First-principles data

Σ3 (112)[1-10] symmetric tilt CSL boundary in CsCl-type RhAl with Rh substituted by Mo, substitutional at a Rh site 1.4 Å from the GB plane, one solute per 0.87 nm²
functional: r²SCAN
remark: not checked against measurements
segregation energy relative to a substitutional site in bulk RhAl (negative = favorable segregation): 0.19 eV

loss of one Cl atom from adsorbed SiCl3 to the Ni/Si-terminated NiSi(111) surface, leaving SiCl2* and Cl*
functional: rev-vdW-DF2
d_TS(Si-Cl), breaking bond: 2.98 angstrom
absolute value of the transition-state imaginary frequency, frozen slab: 45 cm⁻¹
Bader charge on the adsorbate in the transition state (net): -0.47 e
zero-point energy contribution to the forward activation barrier: -0.02 eV

antipolar orthorhombic (Pbca) HfO2 with Lu on 6.25% of the cation sites and Nb on 6.25% of the cation sites, stress-free, one quasi-random Hf28Lu2Nb2O64 cell
functional: r²SCAN+rVV10
V/N_cation: 32.94 Å^3

elementary step Zn(C2H5)2F* + * → Zn(C2H5)2* + F* on Ru(0001)
functional: harmonic transition-state theory on optB88-vdW//rev-vdW-DF2
remark: the same calculation in rev-vdW-DF2 missed its lab check on barriers; only an estimate, as no saddle converged; a reactant or product has no intact minimum; further bonds break past the saddle
log₁₀ of the forward rate constant k_f (s⁻¹) at 200 °C: 12.7
log₁₀ of the forward rate constant k_f (s⁻¹) at 300 °C: 12.9
log₁₀ of the forward rate constant k_f (s⁻¹) at 400 °C: 13.1

dititanium nitride [P4_2/mnm], cobalt diffusion via vacancies, substitutional on the Ti site, paired with V_Ti
functional: HSE06 on r²SCAN geometries
remark: a hybrid on so coarse a k-mesh is unreliable in a metal
magnetic moment of Co at the transition state: 1.85 μ_B

gaseous TaCl4(OSiH3), name: tetrachloro(siloxo)tantalum
functional: binary-encounter-Bethe (BEB) theory on Hartree-Fock orbitals with an ωB97M-V threshold
remark: not checked against measurements; Hartree-Fock's electronic state may differ from DFT's
12 eV total electron ionisation (EI) cross-section: 0.116 Å²
15 eV total electron ionisation (EI) cross-section: 1.74 Å²
20 eV total electron ionisation (EI) cross-section: 6.65 Å²
30 eV total electron ionisation (EI) cross-section: 13.5 Å²
50 eV total electron ionisation (EI) cross-section: 19.1 Å²
70 eV total electron ionisation (EI) cross-section: 20.2 Å²

Pca2₁ Hf0.5Zr0.5O2 with 6.25% Gd on cation sites, compensated by vacancies on 1.56% of O sites, (111) film, equibiaxial strain -3%, one SQS realization, cell contents Hf15Zr15Gd2O63
functional: GGA-PBEsol
remark: not checked against measurements
mean strain-clamped static permittivity, electronic plus ionic: 24.5
clamped out-of-plane dielectric constant of the film (static): 25.3
direction-averaged optical permittivity: 5.27
static k value along the long a-axis at fixed strain: 20.4
static relative permittivity ε_r along the b axis at constant strain: 24.9
static dielectric constant parallel to the polarization axis c at constant strain: 28.3

greenockite (cadmium sulfide), interstitial chlorine
functional: r²SCAN+rVV10
nearest-neighbor Cl-Cd distance (charge state -1): 2.64 angstrom

amorphous TiO2 with 4.1×10¹⁴ OH/cm², H2O adsorbed on a full inhibitor layer of 3-hexyne (bound by hexyne + H* → C6H11*; 2.7 per nm²), supercell area of 1.46 nm²
functional: transition-state theory on optB88-vdW//r²SCAN+rVV10
remark: r2SCAN+rVV10 missed its lab check on layers' densities and losses; one patch of a glass that a learned potential made
Arrhenius activation energy of molecular desorption at 250 °C: 0.69 eV
lg(k_des/s⁻¹), molecular desorption, T = 150 °C: 8.1
lg(k_des/s⁻¹), molecular desorption, T = 250 °C: 9.6
lg(k_des/s⁻¹), molecular desorption, T = 350 °C: 10.7
lg(k_des/s⁻¹), molecular desorption, T = 450 °C: 11.4

zinc sulfide [F-43m], coherent (111) twin boundary, rotational twin, periodic images 34 Å apart
functional: r²SCAN
remark: not checked against measurements; a shift away from the gap comes only from the repetition
calculated band gap reduction: -0.005 eV
VBM shift relative to the perfect crystal: 0.002 eV
E_CBM − E_CBM(perfect crystal): 0.008 eV

diffusion of the interstitial H along the Σ3 (111)[1-10] symmetric tilt grain boundary in CsCl-type RuAl
functional: r²SCAN
remark: not checked against measurements
barrier height for diffusive migration along [1-10]: 0.31 eV
barrier height for diffusive migration along [11-2]: 0.31 eV
minimum migration barrier over directions, relative to the bulk value: 0.11 eV
migration barrier in the easiest direction minus the bulk's, plus the segregation energy: 0.08 eV

gas-phase dissociative electron attachment e⁻ + SnMe(NMe2)2 → SnMe(NMe2)⁻ + NMe2
functional: PBE0-D3(BJ)//ωB97X-D3(BJ)
remark: not checked against measurements
minimum energy thermochemically required for the reaction at 0 K: 0.53 eV

free pair of neutral silicon and mercury atoms, lowest state identified, spin-unrestricted SCF
functional: scalar-relativistic r²SCAN
S² expectation value at an internuclear distance of 0.6 Å: 0.00
S² expectation value at an internuclear distance of 0.7 Å: 0.00
S² expectation value at an internuclear distance of 0.8 Å: 0.00
S² expectation value at an internuclear distance of 0.9 Å: 2.01
S² expectation value at an internuclear distance of 1 Å: 2.01
S² expectation value at an internuclear distance of 1.1 Å: 2.01

breakdown of MoO2(C2H4)Cl already adsorbed on molybdenum (110) into MoO2Cl* and C2H4*
functional: rev-vdW-DF2
remark: this method missed its lab check
forward activation barrier from the adsorbed reactant: 0.85 eV

amorphous Si3N4 film surface with NH2 and NH site densities of 4.3 and 4.3 nm⁻², respectively, reaction N-H* + MoCl5 → N-MoCl4* + HCl at a full inhibitor layer of 1,2-ethanedithiol (bound by ethanedithiol + NH2* → C2H5S2* + NH3; 3.4 per nm²), less one molecule per cell,, supercell area of 1.16 nm²
functional: rev-vdW-DF2//r²SCAN+rVV10
remark: not checked against measurements; its edge-sharing tetrahedra may be unusually reactive; one patch of a glass that a learned potential made; the reference layer relaxed to a lower form; the slab has a lower form
reaction energy from the separated reactants to the adsorbed products: -0.28 eV

H-free amorphous silicon oxycarbide with 9 at.% C (Si42C10O64 model), reaction Si-C + NH3 → Si-NH2 + H-C of one molecule with one Si-C bond, reaction at Si having 2 Si–O and 2 Si–C bonds, cleaving a representative 1.89 Å bond to C that is 4-fold coordinated by Si at 84°, 103° and 112° to the cleaved bond
functional: r²SCAN on r²SCAN+rVV10 geometries
remark: not checked against measurements; the glass is a bond-switching model; other bonds change too
reactant complex energy with respect to the isolated molecule and the empty glass: 0.73 eV